Simulation summary

| formula | space group | case | functional | remark | result |
|---|---|---|---|---|---|
| wurtzite GaN | No. 186 | V(N)-Ge(Ga) complex, charge +1, spin 1/2, about C3v symmetry, nucleus: N with 4 Ga at 1.94 to 1.95 Å, 4.93 Å from the atom with the most spin, mean of 3 alike | HSE06 | - | isotropic ¹⁴N hfcc 15.4 MHz; ¹⁴N anisotropic hyperfine constant b (A∥ = a + 2b) 1.92 MHz; ¹⁴N NQCC 0.42 MHz; electric field gradient asymmetry parameter 0.03; spin-up minus spin-down electron count in the atom's Voronoi cell 0.041 electrons; site-projected net spin of s character (PAW sphere) 0.005 electrons |
| h-BN | No. 194 | Si(B)-O(N) complex, at the measured lattice, charge -1, spin 1/2, about C1 symmetry, nucleus: N with 3 B at 1.42 to 1.52 Å, 3.12 Å from the atom with the most spin | DD-PBE0 on HSE06 geometries | this charge is never the stable one | isotropic ¹⁴N hfcc 9.70 MHz; ¹⁴N anisotropic hyperfine constant b (A∥ = a + 2b) 1.29 MHz; ¹⁴N NQCC -0.64 MHz; spin-up minus spin-down electron count in the atom's Voronoi cell 0.028 electrons |
| 4H-SiC | - | N(C)-Mg(Si) complex, 4H polytype, charge 0, spin 1/2, on the hexagonal site of C and the quasi-cubic site of Si, about C1 symmetry, nucleus: N with 3 Si at 1.82 to 1.83 Å and 1 Mg at 2.07 Å, part of the defect, 3.48 Å from the atom with the most spin | HSE06 | - | isotropic ¹⁴N hfcc -0.02 MHz; ¹⁴N anisotropic hyperfine constant b (A∥ = a + 2b) 0.57 MHz; ¹⁴N NQCC -2.18 MHz; electric field gradient asymmetry parameter 0.08; spin-up minus spin-down electron count in the atom's Voronoi cell 0.007 electrons; spin-up minus spin-down p occupation in the atom's PAW sphere 0.006 electrons |
| wurtzite AlN | - | Y(Al)-O(N) complex, charge 0, spin 1/2, about C1 symmetry, nucleus: N with 4 Al at 1.87 to 1.90 Å, 1.9 Å from the atom with the most spin | HSE06 | this charge is never the stable one | isotropic ¹⁴N hfcc 35.8 MHz; ¹⁴N anisotropic hyperfine constant b (A∥ = a + 2b) 2.16 MHz; ¹⁴N NQCC -0.20 MHz; electric field gradient asymmetry parameter 0.74; spin-up minus spin-down electron count in the atom's Voronoi cell 0.061 electrons; site-projected net spin of s character (PAW sphere) 0.011 electrons |
| HfO2 | Pca21 | N on O's site next to interstitial H, charge +1, spin 1/2, on the O site with 3 Hf at a mean 2.10 Å, about C1 symmetry, nucleus: N with 1 H at 1.02 Å and 3 Hf at 2.13 to 2.49 Å, part of the defect and with the most spin | PBEsol on HSE06 geometries | this charge is never the stable one; the electron may be partly the host's own | isotropic ¹⁴N hfcc 12.4 MHz; ¹⁴N anisotropic hyperfine constant b (A∥ = a + 2b) 26.3 MHz; spin-up minus spin-down electron count in the atom's Voronoi cell 0.512 electrons |
| monoclinic ZrO2 | No. 14 | N(O)-Cl(O) complex, charge +1, spin 1/2, on the O site with 3 Zr at a mean 2.09 Å and the O site with 3 Zr at a mean 2.09 Å, about C1 symmetry, nucleus: N with 3 Zr at 2.16 to 2.23 Å, part of the defect and with the most spin | PBEsol on HSE06 geometries | this charge is never the stable one | isotropic ¹⁴N hfcc 14.1 MHz; ¹⁴N anisotropic hyperfine constant b (A∥ = a + 2b) 32.8 MHz; ¹⁴N NQCC 5.82 MHz; spin-up minus spin-down electron count in the atom's Voronoi cell 0.775 electrons |
| beta-Si3N4 | No. 176 | Rh(Si), charge 0, spin 1/2, about Cs symmetry, nucleus: N with 3 Si at 1.72 Å, 4.41 Å from the atom with the most spin | PBEsol on HSE06 geometries | - | isotropic ¹⁴N hfcc 3.69 MHz; ¹⁴N anisotropic hyperfine constant b (A∥ = a + 2b) 1.04 MHz; ¹⁴N NQCC -2.00 MHz; spin-up minus spin-down electron count in the atom's Voronoi cell 0.020 electrons |
| N2 O1 Si2 | No. 36 | P(Si)-F(O) complex, charge +1, spin 1/2, about C1 symmetry, nucleus: N with 1 P at 1.65 Å and 2 Si at 1.77 to 1.78 Å, 1.65 Å from the atom with the most spin | DD-PBE0 on HSE06 geometries | - | isotropic ¹⁴N hfcc 17.1 MHz; ¹⁴N anisotropic hyperfine constant b (A∥ = a + 2b) 7.64 MHz; ¹⁴N NQCC -2.78 MHz; spin-up minus spin-down electron count in the atom's Voronoi cell 0.133 electrons |
| rutile SnO2 | - | N(O)-In(Sn) complex, charge +3, spin 1/2, about C1 symmetry, nucleus: N with 2 O at 1.34 to 1.36 Å and 1 In at 2.29 Å, part of the defect and with the most spin | r²SCAN on HSE06 geometries | in a test radical the isotropic part was over 25% off the all-electron value | isotropic ¹⁴N hfcc 55.1 MHz; ¹⁴N anisotropic hyperfine constant b (A∥ = a + 2b) 37.3 MHz |